DFT results

ordered Na0.5Li0.5BaH3 (space group P4/mmm), neutral Ba_{Li} center, 40 atoms/cell / DD-RSH-CAM / theoretical widest gap near the Fermi level 2.520 eV / theoretical gap between filled and empty levels 0.838 eV / net spin moment of the cell 1 μB / largest spin moment on one atom 0.066 μB
Ba3GeO (space group I4/mcm) / r²SCAN / formation energy -1.53 eV per atom
Zn2SnS4 (space group P-42m) / SOGGA11 / formation energy -0.45 eV per atom
LaYCo2 (space group Amm2) / optB86b-vdW (remark: doubtful: it includes the strain energy of another functional's geometry) / formation energy -0.13 eV per atom
Ta2Si (ditantalum silicide) (space group I4/mcm), Pd_{Ta} center, substituted fraction x = 1/16 / BEEF-vdW / density of states within about 0.4 eV of the Fermi level 0.562 states/eV per atom
BaCaPt (space group P4/nmm), (100) surface, 11.8 Å film / BEEF-vdW (remark: doubtful: it includes the strain energy of another functional's geometry) / surface energy 0.44 J/m²
Sr5SnSe6 (space group C2/m), (010) facet, thickness t = 19.6 Å / HSE (remark: doubtful: it includes the strain energy of another functional's geometry) / surface energy 0.69 J/m²
ordered Ge0.5Sn0.5Se0.125S0.375Te0.5 (space group Pm) / GGA-PBEsol / volume 25.4 Å³ per atom